At the r2SCAN level, PrSF (space group #129) (at a temperature of 600 K) shows a third-order force as a percentage of the second-order force for classical thermal displacements of 21, a percentage contribution of four-phonon processes to the scattering of heat-carrying phonons of 9 and a coherence contribution to lattice thermal conductivity in percent of 8.

At the r2SCAN+rVV10 level, Rb2NaAlAs2 (space group #72) (at a temperature of 300 K) shows a third-order force as a percentage of the second-order force for classical thermal displacements of 23, a percentage contribution of four-phonon processes to the scattering of heat-carrying phonons of 8 and a coherence contribution to lattice thermal conductivity in percent of 4.

According to r2SCAN, Mg2MnSc2S6 (space group #12) (at a temperature of 600 K) has a third-order force as a percentage of the second-order force for classical thermal displacements of 27, a percentage contribution of four-phonon processes to the scattering of heat-carrying phonons of 19 and a coherence contribution to lattice thermal conductivity in percent of 31.

According to r2SCAN+rVV10, Ba2GeTe2Se2 (space group #11) (at a temperature of 300 K) has a third-order force as a percentage of the second-order force for classical thermal displacements of 20, a percentage contribution of four-phonon processes to the scattering of heat-carrying phonons of 11 and a coherence contribution to lattice thermal conductivity in percent of 12.